Computed values

Compound; Symmetry; Method; Result
TiMnRuGe; I-4m2; r2SCAN; "electron occupation of the 3d subshell per titanium atom 2.9; centre of gravity of the occupied Ti 3d states with respect to the Fermi energy -2.45 eV; electron occupation of the 3d subshell per manganese atom 5.7; centre of gravity of the occupied Mn 3d states with respect to the Fermi energy -3.02 eV; electron occupation of the 4d subshell per ruthenium atom 7.5; centre of gravity of the occupied Ru 4d states with respect to the Fermi energy -2.94 eV"
half-Heusler VRuSb; -; r2SCAN; "electron occupation of the 5p subshell per antimony atom 3.5; centre of gravity of the occupied Sb 5p states with respect to the top of the valence band -3.60 eV"
KTaSiS5; P-1; r2SCAN; "electron occupation of the 3p subshell per potassium atom 6.0; centre of gravity of the occupied K 3p states with respect to the top of the valence band -12.99 eV; electron occupation of the 5d subshell per tantalum atom 3.5; electron occupation of the 3p subshell per silicon atom 2.2; electron occupation of the 3p subshell per sulfur atom 4.6; centre of gravity of the occupied S 3p states with respect to the top of the valence band -2.14 eV"
Pd5RhSe12; C2/m; r²SCAN+rVV10; "electron occupation of the 4d subshell per palladium atom 8.7; centre of gravity of the occupied Pd 4d states with respect to the Fermi energy -4.04 eV; electron occupation of the 4d subshell per rhodium atom 7.9; centre of gravity of the occupied Rh 4d states with respect to the Fermi energy -2.60 eV; electron occupation of the 4p subshell per selenium atom 4.3; centre of gravity of the occupied Se 4p states with respect to the Fermi energy -3.32 eV"